Calculated properties

crystal & space group & case & method & ⟨v_F⟩ [×10⁵ m/s] \\
\hline
Pd2As & Cmc21 & r2SCAN structure, axes a < c < b & r2SCAN + spin-orbit coupling & 4.41 \\
Mg2TiIr5B2 & P4/mbm, no. 127 & r2SCAN-relaxed structure & DFT-r2SCAN & 6.52 \\
La2Sn5 & Cmmm, no. 65 & crystal structure from r2SCAN, cell edges a, c, b in order of increasing length & DFT-HSE06 & 7.26 \\
LiIrB & Fddd, no. 70 & r2SCAN-optimized geometry with lattice parameters a < b < c & LAK & 5.41 \\